Calculated properties

* MnAgIn2Te4 (space group I-42m), +3% biaxial strain in the (001) plane: PET-OMat-S (machine-learned potential) volume per atom 35.7 Å³/atom
* HfTi2Cr2N5 (space group R3m), R3m order with 20% unlike pairs: DFT (PBEsol) volume per atom 9.4 Å³/atom
* orthorhombic Mo₅NbTi (space group Fmm2), uniaxial strain ε = -0.5% along [010]: r2SCAN meta-GGA volume per atom 16.1 Å³/atom
* hexagonal Al₂GeMn (space group P6₃/mmc): r2SCAN meta-GGA volume per atom 14.3 Å³/atom
* rhombohedral Ca₃O₆Se (space group R3̄): r2SCAN+rVV10 volume per atom 12.1 Å³/atom
* monoclinic ordered Sn₀.₅Si₃.₅C (space group Cm), +0.8% equibiaxial strain in (001): r2SCAN meta-GGA volume per atom 17.2 Å³/atom
* rhombohedral Co₂Ru₃Si₅ (space group R3̄m): MACE-MPA-0 (machine-learned potential) volume per atom 11.9 Å³/atom
* rhombohedral AsLa₄Te₃ (space group R3̄m): PET-OMat-S (machine-learned potential) volume per atom 32.9 Å³/atom